First-principles data

| crystal | symmetry | theory | remark | result |
|---|---|---|---|---|
| Ni24Mg11SrO36 | Cmmm | r2SCAN+U | - | magnetic moment 0.0 μB/atom |
| ReCuO4 | Pnma | hybrid DFT (HSE06) | - | calculated bandgap energy 1.8 eV |
| HfZnBa2GeO3 | P4/nmm | DFT (PBEsol) | - | rigidity modulus 60 GPa; elastic modulus 149 GPa |
| Mn5CuAg6F36 | P-1 | r2SCAN+U | the magnetic order is undecided | maximum local magnetic moment 2.50 μ_B; μ_0M 0.19 T; magnitude of the spin polarization at the Fermi level 100 %; energy of the lowest non-ferromagnetic order relative to the ferromagnetic state 3 meV per magnetic atom |
| V4Al6Ca5O24 | I4122 | hybrid DFT (HSE06) | - | calculated smallest direct gap 3.43 eV; decomposition energy (negative if stable) 93 meV/atom |
| (10-10)-oriented Y2NaS3 surface | P63/mmc | DFT (r2SCAN) | - | E_vac − E_F 2.9 eV |
| Ta2W9As | P4/nmm | DFT (PBEsol) | - | bulk modulus B_0 256 GPa |
| Sn7PbTe8 | Pmmm | r2SCAN+rVV10 | - | rigidity modulus 31 GPa; elastic modulus 76 GPa |
| Nb4YSe8 | P63/mmc | r2SCAN+rVV10 | the magnetic order is undecided | magnetic moment 0.0 μB/atom |
| (02-21)-oriented Be17Zr2 surface | R-3m | r2SCAN+rVV10 | - | surface energy per unit area 3.0 J m⁻² |
| (001)-oriented α-VO5S surface | - | DFT (r2SCAN) | - | valence band maximum below the vacuum level 6.2 eV |
| (10-14)-oriented MnCdBa2O4 surface | P3121 | r2SCAN+U | - | surface energy per unit area 0.8 J m⁻² |
| Sr6C32F7 | R3 | DFT (r2SCAN) | - | atomic volume 14 Å^3/atom |
| Cs3CO3Cl | R-3c | r2SCAN+rVV10 | - | calculated density 4.00 g cm⁻³; decomposition energy (negative if stable) 61 meV/atom; atomization energy per atom 4.47 eV/atom |
| FrSiON | Cmce | r2SCAN+D4 | - | enthalpy of formation -1.6 eV/atom |
| Cu3RhH | C2/m | DFT (r2SCAN) | - | rigidity modulus 60 GPa; elastic modulus 162 GPa |